First-principles data

Compound  System  Functional  Remark  Surface stress f_xx (x along the 5.23 Å cell edge, tensile > 0) [N/m]  Surface stress component perpendicular to the 5.23 Å axis (positive in tension) [N/m]  Magnitude of the shear component of the surface stress along the 5.23 Å axis [N/m]
a free-standing (-101) film of 8 cation layers cut from monoclinic (P21/c) ZrO2  with 1 × (O replaced by NH) on each face per 35 Å² cell  r2SCAN+rVV10  not checked against measurements  -1.88  4.20  0.01
a free-standing (100) film of 4 cation layers cut from α-PbO2-type (Pbcn) SnO2  indexed on a 4.7 × 5.7 × 5.2 Å cell, bare  r2SCAN+rVV10  not checked against measurements  -2.62  -1.14  0.00